First-principles data

* non-crystalline In-Ga oxide of metal composition In:Ga = 1:5, O atom (bonded to 1 In and 2 Ga; 3.20 Å from the defect) at an O vacancy (charge +2; the missing O was bonded to 1 In and 2 Ga; nearest metals Ga at 1.7 Å, Ga at 2.3 Å, In at 2.5 Å, Ga at 3.0 Å and Ga at 3.2 Å): r²SCAN (remark: such values missed their lab check; a learned potential made the glass) ¹⁷O C_Q 4.14 MHz, EFG asymmetry parameter η 0.52
* O on C's site with added H near the interface of SiO2 on 4H-SiC(11-20), 2.5 Å into the 4H-SiC from interface 1: r²SCAN (remark: one site in one model; not checked against measurements) binding energy of H (positive for bound) referenced to the H interstitial 6.8 Å deep in 4H-SiC, E_F at the valence-band maximum of 4H-SiC 1.77 eV, binding energy (positive if bound) relative to interstitial H 6.8 Å into the 4H-SiC, Fermi level at mid-gap of 4H-SiC 2.78 eV, binding energy (bound if positive) versus interstitial H at a depth of 6.8 Å in 4H-SiC, Fermi energy at the CBM of 4H-SiC 1.04 eV
* RuF₅ adsorbed on Ru/Si-terminated CsCl-type RuSi(110) precovered with 10.3 F per nm², slab cell with a surface area of 0.97 nm²: r²SCAN+rVV10//rev-vdW-DF2 (remark: the same calculation in rev-vdW-DF2 missed its lab check on clean surfaces; the surface itself rearranges; the layer rearranges into a lower form than its reference; an adsorbed state may be short-lived; the layer has a lower arrangement that the search missed; the search may have missed a lower arrangement of the layer; may include a further rebuilding of the surface; the layer is metastable) energy of adsorption (negative = exothermic) -5.00 eV
* centrosymmetric orthorhombic Hf₀.₅Zr₀.₅O₂ (Pbcn), on a (011) polar-phase template at +3% epitaxial strain, in its own energetically favored orientation, one Hf₁₆Zr₁₆O₆₄ quasirandom configuration: GGA-PBEsol (remark: not checked against measurements) ΔE relative to the polar Pca2_1 film 66.7 meV per formula unit